Calculated properties

Compound & System & Functional & Remark & Shortest C–Mo bond length between adsorbate and surface [Å] & Shortest O–Mo bond length between adsorbate and surface [Å] & Adsorbate C–H bond length [Å] & Adsorbate C–O bond length [Å] & Adsorbate O–H bond length [Å] \\
\hline
CHOH on O/Mo(110) at an O precoverage of 10.7 atoms/nm² & in-plane cell area 1.12 nm² & rev-vdW-DF2 & the layer has a lower arrangement that the search missed & 2.15 & 2.23 & 1.10 & 1.51 & 0.99 \\